Crystal; Space group; Case; Method; Remark; Result
orthorhombic Si2ON2; Cmc21; Er substituting for Si, in the growth that favours it most, with chemical potentials relative to the elements of -4.05 eV for Er and -1.6 eV for Si; r²SCAN with HSE06 band edges; "not converged with the cell's size; the guest's 4f shell is frozen; not checked against measurements"; "ΔE_f(q = +2) with the Fermi energy at the VBM 5.42 eV; ΔE_f(q = -1) with the Fermi energy at the VBM 6.95 eV; formation energy (E_F = E_g/2) 3.64 eV"
gas-phase reaction GaMe2(iBu) → GaHMe2 + Me2C=CH2; -; -; transition-state theory on ωB97M(2)//PBE0-D3(BJ); not checked against measurements; "log10 of the first-order rate coefficient at the high-pressure limit, in s⁻¹, at 200 °C -2.3; log10 of the first-order rate coefficient at the high-pressure limit, in s⁻¹, at 300 °C 0.3; log10 of the first-order rate coefficient at the high-pressure limit, in s⁻¹, at 400 °C 2.2"
bare a-InGaZnO4; -; "etch step *ZnCl + HCl(g) → *ZnCl-Cl + H (on 1 O) (HCl splitting its H-Cl bond; once the site has reacted with 1 HCl), at a site with one Zn that starts bonded to O at 1.96, O at 1.97, O at 2.05 and Cl at 2.30 Å, 1.16 nm² cell"; transition-state theory on r²SCAN+rVV10; "not checked against measurements; a barrierless path may exist; one patch of a glass that a learned potential made; the reference surface relaxed to a lower form"; "log₁₀ of the surface reaction rate constant k (s⁻¹) from the adsorbed state at 25 °C 10.5; log₁₀ of the surface reaction rate constant k (s⁻¹) from the adsorbed state at 250 °C 11.4; log₁₀ of the surface reaction rate constant k (s⁻¹) from the adsorbed state at 600 °C 12.0"
dried amorphous SiO2 with 1.4 × 10¹⁴ free OH/cm² and strained, exposed surface Si; -; AsH3 adsorbed, 1.45 nm² cell; HSE06-D3(BJ)//r²SCAN+rVV10; "not checked against measurements; one patch of a glass that a learned potential made; the slab has a lower form"; energy of molecular adsorption, with negative values meaning bound -0.51 eV